crystal, system, functional, remark, result
elementary step Al(CH3)3* → Al(CH3)2* + CH3* over the Al termination of Al3Ta(110) in the presence of preadsorbed tantalum (17.9 atoms/nm²), simulation cell of 1.4 nm² in the surface plane, harmonic transition-state theory on RPBE//rev-vdW-DF2, "an adsorbed state may be short-lived; it may split as it lands; no saddle, as the path falls straight to the products", log10 of the forward rate constant in s⁻¹ at 200 °C 10.0; log10 of the forward rate constant in s⁻¹ at 300 °C 10.5; log10 of the forward rate constant in s⁻¹ at 400 °C 10.9
splitting of adsorbed RhO(hexafluoroacetylacetonate) into Rh(hexafluoroacetylacetonate)* and O* on Rh(211), hfac: hexafluoroacetylacetonate, harmonic transition-state theory on rev-vdW-DF2, this method missed its lab check on barriers, "log10 of the forward rate constant in s⁻¹ at 200 °C 8.2; log10 of the forward rate constant in s⁻¹ at 300 °C 9.2; log10 of the forward rate constant in s⁻¹ at 400 °C 9.9; log10 k_b (s⁻¹ per site, unit coverages) at 300 °C 9.1"
Mo(N(CH3)2)4* → Mo(N(CH3)2)3* + N(CH3)2* on H-precovered Mo(321) (10.8 H nm⁻²), simulation cell of 1.67 nm² in the surface plane, harmonic transition-state theory on optB88-vdW//rev-vdW-DF2, "the same calculation in rev-vdW-DF2 missed its lab check on clean surfaces' barriers; may be too fast, as any rise to the separated fragments isn't counted", "log10 of the forward rate constant in s⁻¹ at 200 °C 10.1; log10 of the forward rate constant in s⁻¹ at 300 °C 10.6; log10 of the forward rate constant in s⁻¹ at 400 °C 10.9; log₁₀ of the reaction probability per gas-surface collision at 300 °C, without blocking by the layer 0.0"
the reaction Ir(C2H4)2(Cp)* + O* → Ir(cyclo[CCHCHCHCH])(C2H4)2* + OH* on Ir(111) precovered with 7.4 O per nm², 1.61 nm² cell, harmonic transition-state theory on rev-vdW-DF2, "this method missed its lab check on clean surfaces' barriers; may be too fast, as any rise to the separated fragments isn't counted", log10 of the forward reaction rate per site in s⁻¹ at unit coverages and 200 °C 6.0; log10 of the forward reaction rate per site in s⁻¹ at unit coverages and 300 °C 7.4; log10 of the forward reaction rate per site in s⁻¹ at unit coverages and 400 °C 8.3
splitting of surface-bound CH3C(O)2CHC(CH3)O into surface-bound acac and one O adatom on the (111) face of platinum, acac: acetylacetonate, harmonic transition-state theory on RPBE//rev-vdW-DF2, -, "log10 of the forward rate constant in s⁻¹ at 200 °C 5.4; log10 of the forward rate constant in s⁻¹ at 300 °C 6.8; log10 of the forward rate constant in s⁻¹ at 400 °C 7.8; log10 k_b (s⁻¹ per site, unit coverages) at 300 °C 5.7"
"SiH2OCH(CH3)2(ads) → CH3CH(CH3)O(ads) + SiH2(ads) on C54-TiSi2(131), Si/Ti-terminated, Miller indices referred to axes a < b < c", -, harmonic transition-state theory on r2SCAN+rVV10//rev-vdW-DF2, the same calculation in rev-vdW-DF2 missed its lab check on barriers, "log10 of the forward rate constant in s⁻¹ at 200 °C 10.2; log10 of the forward rate constant in s⁻¹ at 300 °C 10.7; log10 of the forward rate constant in s⁻¹ at 400 °C 11.0; log10 k_b (s⁻¹ per site, unit coverages) at 300 °C 7.4"
the reaction Hf(NH3)Cp2* → Hf(NH3)(Cp)* + (Cp)* on Hf/N-terminated HfN(100), -, harmonic transition-state theory on optB88-vdW//rev-vdW-DF2, "the same calculation in rev-vdW-DF2 missed its lab check on barriers; the barrier may be far too high, as the path may not begin at the reactant's lowest pose", "log10 of the forward rate constant in s⁻¹ at 200 °C 8.7; log10 of the forward rate constant in s⁻¹ at 300 °C 9.7; log10 of the forward rate constant in s⁻¹ at 400 °C 10.5; log10 k_b (s⁻¹ per site, unit coverages) at 300 °C 8.0"
reaction Ru(Me-amd)2(CO)2* + H* → Ru(Me-amd)(CO)2* + HMe-amd* on Ru/Si-terminated CsCl-type RuSi(110), "HMe-amd: N,N'-dimethylacetamidine, Me-amd: N,N'-dimethylacetamidinate", harmonic transition-state theory on r2SCAN+rVV10//rev-vdW-DF2, "the same calculation in rev-vdW-DF2 missed its lab check on barriers; the saddle is only one stage's, and another may be higher; the barrier may be far too high, as the path may not begin at the reactant's lowest pose; DFT didn't follow the whole path", log10 of the forward reaction rate per site in s⁻¹ at unit coverages and 200 °C 6.4
reaction SiH3Cl* → SiH3* + Cl* on Ni/Si-terminated NiSi(111) precovered with 1.9 (EtCp) per nm², simulation cell of 1.54 nm² in the surface plane, harmonic transition-state theory on rev-vdW-DF2, this method missed its lab check on clean surfaces' barriers; an adsorbed state may be short-lived, log10 of the forward rate constant in s⁻¹ at 200 °C 10.2; log10 of the forward rate constant in s⁻¹ at 300 °C 10.5; log10 of the forward rate constant in s⁻¹ at 400 °C 10.8
the reaction HfCp2Cl2* + SiH3* → HfCp2Cl* + SiH3Cl* on Si-terminated HfSi(210) (axes b < c < a), -, harmonic transition-state theory on optB88-vdW//rev-vdW-DF2, "the same calculation in rev-vdW-DF2 missed its lab check on barriers; only an estimate, as no saddle converged", "log10 of the forward reaction rate per site in s⁻¹ at unit coverages and 200 °C -0.9; log10 of the forward reaction rate per site in s⁻¹ at unit coverages and 300 °C 1.3; log10 of the forward reaction rate per site in s⁻¹ at unit coverages and 400 °C 2.9; log10 k_b (s⁻¹ per site, unit coverages) at 300 °C 6.3"
the reaction CH3CCH3* → CH3CCH2* + H* on Al-terminated Ni2Al3(10-11), -, harmonic transition-state theory on RPBE//rev-vdW-DF2, -, "log10 of the forward rate constant in s⁻¹ at 200 °C 2.1; log10 of the forward rate constant in s⁻¹ at 300 °C 4.0; log10 of the forward rate constant in s⁻¹ at 400 °C 5.4; log10 k_b (s⁻¹ per site, unit coverages) at 300 °C 5.4"
splitting of chemisorbed Co(CH2CHCH2) into a cobalt adatom and adsorbed CH2CHCH2 on CoSi2(110) with a mixed cobalt/silicon termination, -, harmonic transition-state theory on r2SCAN+rVV10//rev-vdW-DF2, the same calculation in rev-vdW-DF2 missed its lab check on barriers, "log10 of the forward rate constant in s⁻¹ at 200 °C 7.8; log10 of the forward rate constant in s⁻¹ at 300 °C 8.7; log10 of the forward rate constant in s⁻¹ at 400 °C 9.3; log10 k_b (s⁻¹ per site, unit coverages) at 300 °C 4.1"
surface step AlH(N(CH3)3)* → AlH* + N(CH3)3* on the Al/Ru-terminated RuAl(110) surface, -, harmonic transition-state theory on r2SCAN+rVV10//rev-vdW-DF2, the same calculation in rev-vdW-DF2 missed its lab check on barriers; the slab's lower magnetic state isn't used, "log10 of the forward rate constant in s⁻¹ at 200 °C 1.1; log10 of the forward rate constant in s⁻¹ at 300 °C 3.3; log10 of the forward rate constant in s⁻¹ at 400 °C 4.9; log10 k_b (s⁻¹ per site, unit coverages) at 300 °C 7.8"
reaction Ni(CH2CHCH2)(Cp)* → Ni(cyclo[CCHCHCHCH])(CH2CHCH2)* + H* on Al/Ni-terminated NiAl(110) precovered with 2.1 CH3CH(CH2)CH3 per nm², simulation cell of 0.94 nm² in the surface plane, harmonic transition-state theory on rev-vdW-DF2, "this method missed its lab check on clean surfaces' barriers; may be too fast, as any rise to the separated fragments isn't counted", "log10 of the forward rate constant in s⁻¹ at 200 °C 3.5; log10 of the forward rate constant in s⁻¹ at 300 °C 5.1; log10 of the forward rate constant in s⁻¹ at 400 °C 6.2; log₁₀ of the reaction probability per gas-surface collision at 300 °C, without blocking by the layer -6.2"
surface reaction Ru(CO)5(ads) + O(ads) → Ru(CO)4(ads) + CO2(ads) on Ru(0001) bearing 10.1 preadsorbed O per nm², simulation cell of 1.59 nm² in the surface plane, harmonic transition-state theory on rev-vdW-DF2, "this method missed its lab check on clean surfaces' barriers; an adsorbed state may be short-lived; the path may rise further; only an estimate, as no saddle converged; may be too fast, as any rise to the separated fragments isn't counted", log10 of the forward reaction rate per site in s⁻¹ at unit coverages and 200 °C -6.7; log10 of the forward reaction rate per site in s⁻¹ at unit coverages and 300 °C -3.2; log10 of the forward reaction rate per site in s⁻¹ at unit coverages and 400 °C -0.8
reaction Ti(N(CH3)2)2Cl2* → Ti(CH3NCH2)(N(CH3)2)Cl2* + H* on Al-terminated Al3Ti(110) precovered with 7.1 CH3 per nm², simulation cell of 1.4 nm² in the surface plane, harmonic transition-state theory on rev-vdW-DF2, "this method missed its lab check on clean surfaces' barriers; an adsorbed state may be short-lived; the layer has a lower arrangement that the search missed; the program warned about an electronic state; the search may have missed a lower arrangement of the layer; the layer is metastable; may be too fast, as any rise to the separated fragments isn't counted", log10 of the forward rate constant in s⁻¹ at 200 °C -6.4; log10 of the forward rate constant in s⁻¹ at 300 °C -3.2; log10 of the forward rate constant in s⁻¹ at 400 °C -0.9
reaction acac* + HI* → Hacac* + I* on Cu(111), "Hacac: acetylacetone (enol), acac: acetylacetonate", harmonic transition-state theory on RPBE//rev-vdW-DF2, "no saddle, as the path falls straight to the products", "log10 of the forward reaction rate per site in s⁻¹ at unit coverages and 200 °C 7.6; log10 of the forward reaction rate per site in s⁻¹ at unit coverages and 300 °C 8.2; log10 of the forward reaction rate per site in s⁻¹ at unit coverages and 400 °C 8.6; log10 k_b (s⁻¹ per site, unit coverages) at 300 °C -6.4"
reaction Sc(Me-amd)Cp2* → Sc(Me-amd)(Cp)* + (Cp)* on Sc/Si-terminated ScSi(010) (axes c < a < b), "Me-amd: N,N'-dimethylacetamidinate", harmonic transition-state theory on optB88-vdW//rev-vdW-DF2, "the same calculation in rev-vdW-DF2 missed its lab check on barriers; an adsorbate's ring lies on the surface, and has nearly left its metal", log10 of the forward rate constant in s⁻¹ at 200 °C 12.7; log10 of the forward rate constant in s⁻¹ at 300 °C 12.8; log10 of the forward rate constant in s⁻¹ at 400 °C 12.9
H loss from SiH3Cl* to give SiH2Cl* and H* on the Si-terminated (10-12) facet of NbSi2 already carrying 5.2 I adatoms per nm², simulation cell of 1.53 nm² in the surface plane, harmonic transition-state theory on RPBE//rev-vdW-DF2, "the saddle has no imaginary mode on a rigid slab; the layer rearranges into a higher form than its reference, and a lower one may exist; getting through the layer probably has a higher barrier; the reactant is unbound in this method, so this means little", log10 of the forward rate constant in s⁻¹ at 200 °C 9.3; log10 of the forward rate constant in s⁻¹ at 300 °C 9.6; log10 of the forward rate constant in s⁻¹ at 400 °C 9.8
reaction TiBr4* → TiBr3* + Br* on Al-terminated γ-TiAl(110) precovered with 8.8 H per nm², simulation cell of 1.37 nm² in the surface plane, harmonic transition-state theory on rev-vdW-DF2, "this method missed its lab check on clean surfaces' barriers; may be too fast, as any rise to the separated fragments isn't counted", "log10 of the forward rate constant in s⁻¹ at 200 °C 8.5; log10 of the forward rate constant in s⁻¹ at 300 °C 9.3; log10 of the forward rate constant in s⁻¹ at 400 °C 9.8; log₁₀ of the reaction probability per gas-surface collision at 300 °C, without blocking by the layer 0.0"
dissociation of adsorbed Ni(CH2CHCH2)2 into adsorbed Ni(CH2CHCH2)(CH2CHCH) and an adsorbed H atom on Ni-terminated δ-Ni2Si(100) (axes b < a < c), -, harmonic transition-state theory on r2SCAN+rVV10//rev-vdW-DF2, the same calculation in rev-vdW-DF2 missed its lab check on barriers, log10 of the forward rate constant in s⁻¹ at 200 °C 6.2; log10 of the forward rate constant in s⁻¹ at 300 °C 7.4; log10 of the forward rate constant in s⁻¹ at 400 °C 8.2
"step SiFN(CH3)2* → N(CH3)2* + SiF* on the tetragonal polymorph of MoSi2, (110) facet, Mo/Si-terminated", -, harmonic transition-state theory on optB88-vdW//rev-vdW-DF2, the same calculation in rev-vdW-DF2 missed its lab check on barriers, "log10 of the forward rate constant in s⁻¹ at 200 °C 4.6; log10 of the forward rate constant in s⁻¹ at 300 °C 6.2; log10 of the forward rate constant in s⁻¹ at 400 °C 7.3; log10 k_b (s⁻¹ per site, unit coverages) at 300 °C 7.8"
"H2* → 2 H* on the (111) facet of Al3Sc, Al/Sc-terminated and precovered with 4.3 N(CH3)2 per nm²", simulation cell of 1.16 nm² in the surface plane, harmonic transition-state theory on rev-vdW-DF2, this method missed its lab check on clean surfaces' barriers, "log10 of the forward rate constant in s⁻¹ at 200 °C 8.0; log10 of the forward rate constant in s⁻¹ at 300 °C 8.7; log10 of the forward rate constant in s⁻¹ at 400 °C 9.3; log10 k_b (s⁻¹ per site, unit coverages) at 300 °C 6.5; log₁₀ of the reaction probability per gas-surface collision at 300 °C, without blocking by the layer -3.3"
CCOH(ads) → CCO(ads) + H(ads) on Al/Cu-terminated η2-CuAl(001) in the b < c < a axis setting, -, harmonic transition-state theory on rev-vdW-DF2, this method missed its lab check on barriers, "log10 of the forward rate constant in s⁻¹ at 200 °C 7.7; log10 of the forward rate constant in s⁻¹ at 300 °C 8.7; log10 of the forward rate constant in s⁻¹ at 400 °C 9.3; log10 k_b (s⁻¹ per site, unit coverages) at 300 °C 1.6"